DFT results

Task: estimate the WC result for PdSn2 [I4/mcm].
Answer: N(E) within ~0.2 eV of E_F 0.420 states/eV per atom

Q: What does SCAN give for Ta3Mo2 [R-3m]?
A: The N(E) within ~0.2 eV of E_F is 0.671 states/eV per atom.